DFT results

orthorhombic Pd₂Cu₅Si [Pbam] was studied in r²SCAN, where its bare Drude plasma energy equals 5.10 eV, its lowest principal unscreened plasma frequency equals 4.57 eV, its lowest plasmon frequency equals 16.04 eV, its −Re(ε)/Im(ε) at a wavelength of 633 nm equals 0.75, its opaque-surface solar absorptance α_sol equals 30 % and its fraction of daylight transmitted by a 10-nm-thick film equals 33 %. Within r²SCAN, tetragonal MgZr₂Zn₂ [P4/mbm] is found to have a bare Drude plasma energy of 2.56 eV, a lowest principal unscreened plasma frequency of 2.49 eV, a lowest plasmon frequency of 14.58 eV, a −Re(ε)/Im(ε) at a wavelength of 633 nm of 0.24, an opaque-surface solar absorptance α_sol of 43 % and a fraction of daylight transmitted by a 10-nm-thick film of 26 %.